| formula | symmetry | case | measured | functional | remark | result |
|---|---|---|---|---|---|---|
| ordered Hf0.5Zr0.5O2 | C2/m, no. 12 | - | - | GGA-PBEsol | without LO-TO splitting | highest optical phonon frequency at Γ 768 cm-1 |
| indium gallium oxide (InGaO3) | P63/mmc, no. 194 | +1.6% biaxial strain in the (0001) plane, other dimensions held | unstrained InGaO3 (β-Ga2O3 type, C2/m): band gap = 3.3 eV (approximate) | PBE0@PBE | - | calculated lowest direct band-gap energy E_dir 3.475 eV |
| barium zirconium cobalt oxide (Ba2Zr2Co3O8) | I4/mmm, no. 139 | - | - | GGA-PBEsol | - | E_form -1.92 eV per atom |
| In2YAlN4 | Ama2 | - | - | DFT-LDA | - | E_form -0.93 eV per atom |
| CoFe intermetallic | Cmmm, no. 65 | - | CoFe (Pm-3m): ordered moment = 2.9 μB (for Fe) | PBE+rVV10L | - | electronic density of states near the Fermi level (within about 0.2 eV) 1.093 states/eV per atom; spin polarization near the Fermi level -58.09 %; maximum local spin moment 2.506 μB |
| ReTeMo2O12 | I4mm, no. 107 | - | - | GGA-PBEsol | - | calculated band gap 0.00 eV |
| scandium indium aluminum nitride (ScInAlN3) | P3m1, no. 156 | - | - | GGA-PBE | - | static relative permittivity 37.7 |
| TiVO4 | Pmn21 | - | - | GGA-PBE | - | E_form -2.68 eV per atom |
| CaCoO2 | P4/mmm | - | - | vdW-DF-cx | - | total magnetic moment per atom 0.46 μB per atom |
| half-Heusler BiNiY | - | -3% biaxial strain in the (001) plane | - | revPBE | - | ΔE vs. the undeformed cell 26.93 meV per atom; avg. in-plane stress (+ = tension) -6.638 GPa |
| ordered Sn0.25Si0.25Ge0.5 | R3m, no. 160 | - | - | r²SCAN | - | electronic density of states near the Fermi level (within about 0.2 eV) 0.020 states/eV per atom |
| AuIn intermetallic | Fm-3m, no. 225 | - | - | PET-OMat-S (machine-learned potential) | - | atomic volume 23.9 Å^3/atom |